Computed values

| Crystal | Case | Functional | Remark | Result |
|---|---|---|---|---|
| diamond cubic silicon | (Al_Si + Cr_i) complex, charge 0, spin 5/2, about C3v symmetry, nucleus: Si with 4 Si at 2.32 to 2.36 Å, 4.83 Å from the atom with the most spin, mean of 3 alike | HSE06 | the isotropic part lacks core polarization | ²⁹Si HFC Axx (principal value of smallest magnitude) -4.88 MHz; intermediate-magnitude principal value of the ²⁹Si hyperfine tensor -4.90 MHz; largest-magnitude principal value of the ²⁹Si hyperfine tensor -5.75 MHz |
| amorphous 5:1:6 indium-gallium-zinc oxide | O atom (bonded to 3 In and 1 Zn at 2.00 to 2.27 Å), defect-free, quenched sample 1 | HSE06 on r²SCAN geometries | such values missed their lab check; a learned potential made the glass | NQCC C_Q for ¹⁷O 1.77 MHz |
| the asymmetric 43.2° grain boundary (5 -8 4)/(-10 -2 1) (Σ35) in CsCl-type IrAl | - | r²SCAN + Landauer transport | this method missed its lab check on pure metals' clean boundaries; a form of nearly equal energy has another resistance; may not be converged | specific resistance 7.35 fΩ m²; electron reflection coefficient R (mean), (5 -8 4) side incidence 69.3 %; electron reflection coefficient R (mean), (-10 -2 1) side incidence 70.4 %; Landauer conductance per unit area 0.09501 ×10¹⁵ S/m² |
| gas-phase ion-pair formation e⁻ + FeCp(NH2) → FeCp⁺ + NH2⁻ + e⁻ | - | r²SCAN-D4//ωB97X-D3(BJ) | not checked against measurements | thermodynamic threshold energy at 0 K 9.67 eV |